| Compound | System | Functional | Remark | Result |
|---|---|---|---|---|
| InGaZnO4 (amorphous, quench rate = 3 K/ps) | O atom (neighbours Ga at 1.88 Å (which has 4 O), Ga at 2.00 Å (5 O), In at 2.18 Å (5 O), In at 2.28 Å (5 O); 2.24 Å from the defect) at an O vacancy (charge 0; the missing O was bonded to 3 In; nearest metals In at 1.7 Å, In at 2.1 Å, In at 2.4 Å, Ga at 2.9 Å and Ga at 3.5 Å) | LAK ΔSCF on r2SCAN geometries | not checked against measurements; a learned potential made the glass | O 1s binding energy relative to the average for oxygen in the defect-free film 0.56 eV |
| surface of dried amorphous SiO2, with exposed Si atoms under strain and 1.4 free OH per square nanometre | O atom (in C3H7O; bonded to C, and to Si of the surface; accepting an H bond from O) of reacted iPrOH (split into C3H7O (on Si) and H (on O)), surface coverage 0.69 nm⁻² | r2SCAN ΔSCF on r2SCAN+rVV10 geometries | not checked against measurements; one small patch, and a learned potential made the glass; the surface is metastable, as it has a lower form; other products may be lower | core-level O 1s binding-energy shift (relative to O bonded to H and C in gaseous iPrOH) -0.29 eV; initial-state part of the O 1s shift (relative to O bonded to H and C in gaseous iPrOH) 1.23 eV; final-state (screening) part of the O 1s shift (relative to O bonded to H and C in gaseous iPrOH) -1.52 eV |
| α-Al2O3 | complex of carbon replacing aluminum and fluorine replacing oxygen, charge 0, atom: O with 1 C at 1.52 Å and 3 Al at 1.95 to 2.10 Å, 1.5 Å from the defect | PBEsol ΔSCF on r2SCAN geometries | such values missed their lab check | change in oxygen 1s binding energy from its perfect-crystal value 0.83 eV |
| SiO2/GaN(1-100) | O atom (bonded to 2 Si at 1.61 Å with an angle of 119°; 1.6 Å into the amorphous SiO2 from the interface) in a stack | r2SCAN ΔSCF on HSE06 geometries | atoms' shifts narrowly missed their lab check; one small model of the interface | ΔBE(O 1s) vs. the amorphous SiO2 interior mean -0.11 eV |